1. Ru (P63/mmc), free-standing 1.71 nm thick (0001) film, 8 atomic layers, with 7.9 N atoms/nm² adsorbed in an ordered layer on the top face: RPBE on rescaled r2SCAN geometries density of states at the Fermi level (per atom of the conductor) 0.999 states/(eV atom)
2. NiAl (Pm-3m), randomly placed interstitial C atoms, 2.8 per 100 lattice sites, begun on the site that a DFT search chose: r2SCAN on PBEsol geometries (remark: the interstitials may not be on their most stable site; many interstitials left their starting site) density of states at the Fermi level 0.35 states/(eV atom)
3. IrAl (Pm-3m), randomly placed interstitial N atoms, 6.1 per 100 lattice sites, begun on the site that a DFT search chose: DFT-PBEsol (remark: the interstitials may not be on their most stable site; many interstitials left their starting site; a cell changed shape, which a film might not allow; not fully relaxed) density of states at the Fermi level 0.22 states/(eV atom)
4. Pt2Al3 (P-3m1), randomly placed Al atoms on Pt sites, 6.0 per 100 lattice sites, or 15% of the Pt sites: r2SCAN on PBEsol geometries density of states at the Fermi level 0.18 states/(eV atom)
5. Al3Sc (No. 221), H atoms randomly occupying interstitial sites, defect-to-lattice-site ratio 5.8:100, initialized at the site selected by a machine-learned force field: LDA on PBEsol geometries (remark: the interstitials may not be on their most stable site) density of states at the Fermi level 0.34 states/(eV atom)
6. W2N (I41/amd), randomly placed O atoms on N sites, 12.0 per 100 lattice sites, or 36% of the N sites: r2SCAN on PBEsol geometries density of states at the Fermi level 0.52 states/(eV atom)
7. Cu80P20 in amorphous form, amorphized by a melt-quench cycle: LDA on PBEsol geometries (remark: a learned potential made the glass) density of states at the Fermi level 0.28 states/(eV atom)
8. Ir (No. 225), Si randomly substituted for Ir, 5.8 defects per 100 lattice sites: r2SCAN on PBEsol geometries density of states at the Fermi level 0.82 states/(eV atom)
9. MoP (No. 187), substrate-free layer, 1.11 nm thick, parallel to the (0001) plane, 7 atomic layers thick, Mo-terminated top and bottom, top side covered with 5.5 ordered H adatoms per nm²: PBEsol + non-self-consistent spin-orbit coupling on rescaled r2SCAN geometries density of states at the Fermi level (per atom of the conductor) 0.918 states/(eV atom)
10. TaSi2 in amorphous form, amorphized by a melt-quench cycle: r2SCAN on PBEsol geometries (remark: a learned potential made the glass) density of states at the Fermi level 0.37 states/(eV atom), energy above the P6222 crystal 0.402 eV/atom
11. NiSi (No. 62), Ni lattice sites left vacant at random, 12.0 defects per 100 lattice sites, i.e. 24% of the Ni sublattice: LDA on PBEsol geometries (remark: a cell changed shape, which a film might not allow) density of states at the Fermi level 0.30 states/(eV atom)
12. AuAl in amorphous form, amorphized by a melt-quench cycle: r2SCAN on PBEsol geometries (remark: a learned potential made the glass) density of states at the Fermi level 0.27 states/(eV atom), energy above the P21/m crystal 0.113 eV/atom
13. TaN (No. 187), Al randomly substituted for Ta, 2.9 defects per 100 lattice sites, i.e. 6% of the Ta sublattice: LDA on PBEsol geometries density of states at the Fermi level 0.25 states/(eV atom)
14. TiSi2 (No. 70), free-standing wire, 0.95 nm across and running along [100],, axes chosen so that a < b < c, 24-atom Ti8Si16 repeat unit: RPBE on rescaled r2SCAN geometries (remark: partly reconstructed from the ideal cut; functionals differ widely on its moments; its moments gain little, and may vanish with more k-points) density of states at the Fermi level 0.629 states/(eV atom)
15. Mo (No. 229), substrate-free layer, 1.42 nm thick, parallel to the (100) plane, 9 monolayers: RPBE on rescaled r2SCAN geometries density of states at the Fermi level 0.929 states/(eV atom)
16. WSi2 (I4/mmm), randomly placed C atoms on Si sites, 3.2 per 100 lattice sites, or 5% of the Si sites: LDA on PBEsol geometries (remark: many defects may have changed form on relaxing) density of states at the Fermi level 0.15 states/(eV atom)